r2SCAN+U predicts that the V3Sr2O8 (31-1) surface (space group C2/m, #12) (top layer O, then O and V) has a position of filled surface states above the valence band edge of 0.17 eV and an azimuthally averaged tensile surface stress of 0.4 N/m.

r2SCAN predicts that the Ti2Al5NaO12 (100) surface (space group Pbam, #55) (top layer O, then Ti, Al and 2 O) has a position of filled surface states above the valence band edge of 1.11 eV, a lowest empty surface level below the bottom of the conduction band of 0.11 eV and an azimuthally averaged tensile surface stress of -2.1 N/m.

r2SCAN+U gives the TaMnLaSrO6 (010) surface (space group Pc, #7) (top layer O, then O and SrO) a position of filled surface states above the valence band edge of 0.11 eV and an azimuthally averaged tensile surface stress of 0.8 N/m.

r2SCAN predicts that the (001) surface of LaPO4 (space group P21/c) (ending in half a plane of O over La) has a position of filled surface states above the valence band edge of 0.54 eV and an azimuthally averaged tensile surface stress of 1.2 N/m.

r2SCAN gives the α-barium pentafluoroaluminate (100) surface (top layer F, then F, F and F) a position of filled surface states above the valence band edge of 0.70 eV, a lowest empty surface level below the bottom of the conduction band of 0.61 eV and an azimuthally averaged tensile surface stress of 0.6 N/m.

r2SCAN+U predicts that the (11-20) surface of Rb2Nb6VCl18 (space group R-3) (ending in half a plane of Cl over 2 Cl, Cl, Nb, half a plane of Cl and NbCl) has a position of filled surface states above the valence band edge of 0.14 eV and an azimuthally averaged tensile surface stress of 0.3 N/m.

r2SCAN+rVV10 gives the (101) surface of AuAlSe2 (space group P42/m) (ending in Se over AlSe) a position of filled surface states above the valence band edge of 0.21 eV, a lowest empty surface level below the bottom of the conduction band of 0.23 eV and an azimuthally averaged tensile surface stress of 0.3 N/m.

r2SCAN predicts that the defect chalcopyrite zinc thiogallate (100) surface (top layer half a layer of S, then ZnGa2) has a position of filled surface states above the valence band edge of 0.88 eV and an azimuthally averaged tensile surface stress of 0.0 N/m.

r2SCAN gives the yttrium oxytungstate (011) surface (space group P212121, #19) (top layer half a layer of O, then O) a position of filled surface states above the valence band edge of 0.46 eV, a lowest empty surface level below the bottom of the conduction band of 0.17 eV and an azimuthally averaged tensile surface stress of 1.0 N/m.

r2SCAN predicts that the (001) surface of Pd(SeO3)2 (space group P21/c) (ending in half a plane of O over half a plane of O and Se) has a position of filled surface states above the valence band edge of 0.51 eV, a lowest empty surface level below the bottom of the conduction band of 0.76 eV and an azimuthally averaged tensile surface stress of 0.6 N/m.

r2SCAN+rVV10 gives the Sr2GeSe2S2 (110) surface (space group Ama2, #40) (top layer Se, then S) a position of filled surface states above the valence band edge of 0.16 eV and an azimuthally averaged tensile surface stress of 0.7 N/m.

r2SCAN+U predicts that the Cr2Al4O9 (0001) surface (space group P-3c1, #165) (top layer Al, then 3 O) has a position of filled surface states above the valence band edge of 0.37 eV and an azimuthally averaged tensile surface stress of -4.1 N/m.

r2SCAN+rVV10 gives the Ba3TeS2 (10-10) surface (space group P-3m1, #164) (top layer Ba (out of BaS), then S (out of BaS) and BaTe) a position of filled surface states above the valence band edge of 0.34 eV, a lowest empty surface level below the bottom of the conduction band of 0.29 eV and an azimuthally averaged tensile surface stress of 0.1 N/m.

r2SCAN gives the (100) surface of LiAlSiO4·H2O (space group Pna21) (ending in O over H2O) a position of filled surface states above the valence band edge of 0.58 eV and an azimuthally averaged tensile surface stress of 0.0 N/m.

r2SCAN gives the Cr2GaKO8 (100) surface (space group C2/m, #12) (top layer O, then O and Cr) a position of filled surface states above the valence band edge of 0.54 eV and an azimuthally averaged tensile surface stress of 0.5 N/m.

r2SCAN+U predicts that the barium manganese fluoride (100) surface (space group Cmc21, #36) (top layer BaMnF4, then BaMnF4) has a position of filled surface states above the valence band edge of 0.18 eV, a lowest empty surface level below the bottom of the conduction band of 0.15 eV and an azimuthally averaged tensile surface stress of 0.6 N/m.